F diffusion along the Σ5 (001) twist grain boundary in bcc Mo by RPBE (remark: the same calculation in r2SCAN missed its lab check) -> segregation energy from the energetically most favorable site in bulk molybdenum (negative if exothermic) -2.14 eV
amorphous In-Ga-Zn oxide (In:Ga:Zn = 1:3:6), O atom (bonded to 2 Ga and 1 Zn at 1.82 to 2.02 Å), defect-free, quenched sample 8 by LAK on r2SCAN geometries (remark: such values missed their lab check; a learned potential made the glass) -> C_Q (e²qQ/h) of ¹⁷O 5.38 MHz
amorphous Ga-Zn oxide (Ga:Zn = 1:1), Ga atom (bonded to 5 O at 1.83 to 2.08 Å), defect-free, quenched sample 8 by r2SCAN with semicore states (remark: such values missed their lab check; a learned potential made the glass) -> ⁷¹Ga quadrupolar coupling constant C_Q -22.8 MHz
N substituting for O at the 180° domain wall on (010) in ferroelectric orthorhombic (Pca2_1) Hf0.5Zr0.5O2, with the tetragonal pattern kept and the polar layers in register, cations ordered in planes that alternate along c, at -1% biaxial strain across the polar axis, charge -1, defect at (0.25, 0.75, 0.25) of the non-polar parent's cell, 3-fold O site, one defect per 53 Å² of wall by r2SCAN on r2SCAN+rVV10 geometries (remark: not checked against measurements; the wall slides freely from some places; the wall is held partway through a step, so it depends on the defects' spacing; uncorrected for its images' field, which can attract the wall) -> defect binding energy at the domain wall, where positive values favour binding 0.299 eV
Si(OEt)4 adsorbed on hydroxylated rutile SnO2(110), with 4.7 terminal OH and 4.7 bridging OH per nm², undissociated, 0.78 molecules/nm² by r2SCAN+rVV10 (remark: not checked against measurements; depends on the slab's thickness) -> binding energy to the surface (negative if bound) -0.95 eV
α-AlF3 (space group R-3c), interstitial Mn by r2SCAN with HSE06 band edges (remark: a lower state may be missing; less sure for a partly filled d or f shell; an unsure finite-size correction; the host's gap may be too narrow) -> (2+/+) double donor level above the valence band 7.72 eV, (2+/+) double donor level below the conduction band 2.79 eV
Si(100)-(2×1), with one H on each dimer atom, band of the bend of CH bonded to two C and Hf (mixed with the C-C stretch of CH bonded to two C and Hf; the 2nd highest in wavenumber of 6 such; 3 modes per cell) at the reacting site after the step Si-H* + Hf(MeCp)2Me(OMe) → Si-Hf(MeCp)2(OMe)* + CH4, 1.2 nm² cell by r2SCAN+rVV10 (remark: the product may have lower forms) -> minimum harmonic wavenumber among the band's modes 1246 cm⁻¹, ω_harm (highest mode of the band) 1251 cm⁻¹
migration of In atoms through the bulk iridium lattice by r2SCAN (remark: this method missed its lab check) -> total activation energy for diffusion 3.94 eV
gas-phase proton-transfer reaction GeCl2(NH2)2 + NH3 → GeCl(NH2)3 + HCl by transition-state theory with Eckart tunneling on PBE0-D3(BJ)//ωB97X-D3(BJ) (remark: the same calculation in ωB97M-V missed its lab check on rates) -> log10(k∞/cm³ molecule⁻¹ s⁻¹) at 100 °C -17.6, log10(k∞/cm³ molecule⁻¹ s⁻¹) at 200 °C -16.1, log10(k∞/cm³ molecule⁻¹ s⁻¹) at 300 °C -15.5, log10(k∞/cm³ molecule⁻¹ s⁻¹) at 400 °C -15.2
elementary step Co(CH2CHCH2)(CO)3* + * → Co(CO)3* + CH2CHCH2* on Co(0001) by harmonic transition-state theory on optB88-vdW//rev-vdW-DF2 (remark: the same calculation in rev-vdW-DF2 missed its lab check on barriers; a ligand is bound by another atom than usual; it probably has a faster way to split) -> lg(k_fwd/s⁻¹) at 200 °C 11.0, lg(k_fwd/s⁻¹) at 300 °C 11.4, lg(k_fwd/s⁻¹) at 400 °C 11.7, log10 of the reverse rate constant in s⁻¹ at 300 °C, per site at unit coverages 6.7
baddeleyite (ZrO2), Ni_{Zr}, total magnetization (μB): 2 for q = 0, 1 for q = -1 by r2SCAN (remark: the same atoms are lower as another defect; the spin is unsure) -> ΔQ in the one-dimensional configuration coordinate diagram (0/-1) 2.34 amu^½ Å, largest shift in atomic position between the relaxed 0 and -1 charge states 0.16 Å
Mg substituting for Co at the coincidence interface of Si-terminated CoSi2(111) with Ta-terminated WC-type TaN(0001), solute coverage 1 atom per 0.86 nm², 7:12 coincidence cell, 10.9° rotation, TaN strained -2.2% and -2.2% by r2SCAN (remark: this method missed its lab check; an idealized interface, with no sites tried inside the TaN; the conductor would break within itself first) -> Δ(2γ_int) per solute atom in the Rice-Wang model, solute on the CoSi2 fracture surface (negative = embrittling) -1.35 eV, change in Griffith work of interfacial separation due to the solute, per unit area, solute on the CoSi2 free surface after cleavage -0.25 J m⁻²
Si–O bond cleavage in SiF3-OSi(OH)3 (a cluster model of SiO2) by F⁻ in aqueous solution, without additional explicit water molecules, etchant 1 mol L⁻¹, associative route by r2SCAN-D4/SMD//B3LYP-D4 (remark: this method missed its lab check; rough, as its top isn't a saddle; with so few waters the barrier may be far off) -> Gibbs energy of activation at 25 °C taken as the largest increase from the reactants or any preceding minimum 141.1 kJ mol⁻¹, log10 k (Eyring, per bond, k in s⁻¹, 25 °C, 1 M etchant) -11.9
amorphous In-Ga-Zn oxide (In:Ga:Zn = 3:2:1), In atom (bonded to 5 O at 2.08 to 2.43 Å), defect-free, quenched sample 4 by LAK on r2SCAN geometries (remark: such values missed their lab check, which had only other elements; a learned potential made the glass) -> quadrupole coupling constant C_Q of ¹¹⁵In -259 MHz
amorphous In-Ga-Zn-O (In:Ga:Zn = 5:1:6), 11 non-hydroxyl O atoms (those within 4 Å of the defect) at interstitial H (charge +1; as a hydroxyl; nearest metals In at 2.4 Å, Zn at 2.5 Å, In at 2.6 Å, In at 2.7 Å and In at 3.0 Å) by r2SCAN (remark: not checked against measurements; a learned potential made the glass; without the cell's charged background, about 0.2 eV higher per unit of positive charge) -> mean initial-state O 1s core-level shift (CLS) in binding energy vs. the same atoms without the defect 0.15 eV
an extra S atom in amorphous Ru50Ta50, in one cell, at the highest saddle of the easiest endless path, with nearby atoms Ru 2.30, Ta 2.32, Ta 2.34, Ta 2.41, Ru 2.64, Ta 2.66, Ta 2.89 Å away, without zero-point energy by PBEsol on rescaled r2SCAN geometries (remark: not checked against measurements; for H in metallic glasses such barriers are mostly above the measured ones; a learned potential made the glass) -> activation energy Qp for permeation from gaseous triplet S2 on a per-atom basis 0.03 eV, diffusion barrier 2.14 eV